First-principles data

Crystal & Space group & System & Functional & Remark & Result & measured \\
\hline
ZnSiO3 & Pmn21 & - & DFT-PBE & - & formation energy -2.07 eV/atom & ZnSiO3 (phase not stated): formation enthalpy -1262 kJ/mol \\
Cr2 Cs6 O5 & Cm & uniaxially strained by +1% along [100] & DFT-PBE & - & cell volume per atom 27.2 Å³ per atom & - \\
Fe2 S1 Se1 & P4/nmm & (001) plane strained biaxially by +1.5% & rev-vdW-DF2 & doubtful & density of electronic states g(E) within roughly 0.2 eV on either side of the Fermi level 0.628 states/eV per atom; strain energy E$_{s}$ 4.405 meV/atom; mean in-plane stress (negative in compression) 2.768 GPa & - \\
Mg2 O6 Si1 Sn1 & R3 & - & DFT-PBE & without LO-TO splitting & highest optical phonon frequency at Γ 674 cm⁻¹ & - \\
MnZnSe2 & P-6m2 & - & DFT-PBE & - & largest on-site spin moment 4.673 Bohr magnetons & - \\
C3 Si2 Sn1 & I-4m2 & (001) plane strained biaxially by -1.2% & DFT (LDA) & - & electron band mass 0.28 m_0 & - \\
Ca1 F3 K1 & Pm-3m & - & r2SCAN+D4 & doubtful & directionally averaged hole effective mass (harmonic mean) 3.733 m_0 & - \\
Cd1 Te2 Zn1 & P3m1 & - & MACE-MPA-0 (machine-learned potential) & - & cell volume per atom 33.2 Å³ per atom & - \\
Hf2 O8 Si1 Zr1 & P2 & - & MS2 & doubtful & directionally averaged hole effective mass (harmonic mean) 2.542 m_0 & - \\
Mo1 Nb1 W2 & Imm2 & [001]–[100] shear strain: +3.6% & DFT (LDA) & - & density of electronic states g(E) within roughly 0.2 eV on either side of the Fermi level 0.441 states/eV per atom & - \\
Au1 Ca3 N1 & Pm-3m & - & DFT-PBEsol & - & incompressibility 60 GPa & - \\
Ga3 Gd3 Ho2 & P6$_{3}$/mcm & - & PBE+U & - & cell volume per atom 26.6 Å³ per atom & - \\
WMo2 & P-3m1 & - & DFT-r2SCAN & without LO-TO splitting & highest optical phonon frequency at Γ 241 cm⁻¹ & - \\
rocksalt CoO & Fm-3m & - & DFT-r2SCAN & not the ground state & density of electronic states g(E) within roughly 0.2 eV on either side of the Fermi level 1.791 states/eV per atom; mean magnitude of the group velocity on the Fermi surface 0.903 10⁵ m/s; spin polarisation in the vicinity of the Fermi level -99.74 %; largest on-site spin moment 2.642 Bohr magnetons & ordered moment 3.7 μB (rock salt, for Co) \\
C1 Ni3 Zr3 & Fd-3m & - & DFT-PBE & - & largest on-site spin moment 0.000 Bohr magnetons & - \\
Te1 Zn1 & - & - & GW (G0W0@PBE) & - & theoretical E$_{gap}$ 2.28 eV & band gap 2.2 eV (sphalerite) \\
Li2 Nb1 O6 Ta1 & R3 & - & revTPSS & doubtful: it includes the strain energy of another functional's geometry & formation energy -2.53 eV/atom & - \\
Nb1 S1 Te1 & P-6m2 & - & optB86b-vdW & - & cell volume per atom 22.5 Å³ per atom & - \\
Ba2CoB6O12 & R-3 & - & DFT-PBE & doubtful: it includes the strain energy of another functional's geometry & formation energy -2.48 eV/atom & - \\
Ag2TaNbO6 & R3 & +2% biaxial strain in the (0001) plane & DFT-PBEsol & doubtful: it includes the strain energy of another functional's geometry & strain energy E$_{s}$ 17.56 meV/atom & - \\
Ge1 Si1 Ti2 & Pmmm & (001) plane strained biaxially by +3% & DFT-PBE & - & a 3.776 Å; b-axis lattice constant 3.905 Å; cell length c 4.243 Å; D$_{calc}$ 5.214 g/cc; average nearest-neighbor distance 2.716 Å; distance from titanium to the closest atom in its first coordination shell 2.716 Å & - \\
hcp Ru & P63/mmc & - & GFN1-xTB (tight binding) & - & incompressibility 216 GPa & bulk modulus 316 GPa \\
F8 Fe1 Mg3 & Cmmm & - & DFT-HSE06 & - & net magnetization 0.33 μ_B/atom & - \\
Co4C2AsCl & P-6m2 & at 2 GPa & DFT-PBEsol & - & density of electronic states g(E) within roughly 0.2 eV on either side of the Fermi level 0.471 states/eV per atom & - \\
C6 Ge1 Si5 & P3m1 & - & GFN1-xTB (tight binding) & - & cell volume per atom 11.4 Å³ per atom & - \\
In4 S1 Se2 Te1 & P3m1 & - & DFT (LDA) & doubtful: the gap is so narrow that the bands may be crossed or inverted & theoretical E$_{gap}$ 0.04 eV & - \\
Hf3 N4 Zr1 & Pm-3m & - & DFT-r2SCAN & - & density of electronic states g(E) within roughly 0.2 eV on either side of the Fermi level 0.299 states/eV per atom & - \\
Cd2 Pb1 Sn1 Te8 Zn4 & Pm & (010) plane strained biaxially by -2.4% & DFT-r2SCAN & - & strain energy E$_{s}$ 6.560 meV/atom; mean in-plane stress (negative in compression) -1.280 GPa & - \\
As1 Ga1 In2 Y2 & Amm2 & under an applied pressure of 1 GPa & LAK & - & density of electronic states g(E) within roughly 0.2 eV on either side of the Fermi level 0.288 states/eV per atom & - \\
Ge1 N8 Pb1 Si4 & Pm & - & DFT-PBEsol & - & directionally averaged hole effective mass (harmonic mean) 1.587 m_0 & - \\
Ge1 O4 Ti1 & Cmmm & - & PBE+U & - & theoretical E$_{gap}$ 1.50 eV & - \\
chalcopyrite InGaP$_{2}$ & - & (001) plane strained biaxially by +3% & HSE06@PBE & - & theoretical E$_{gap}$ 1.52 eV & unstrained Ga0.5In0.5P (alloy, F-43m): band gap 1.9 eV (298 K, direct, disordered, lattice-matched to GaAs, spectroscopic ellipsometry) \\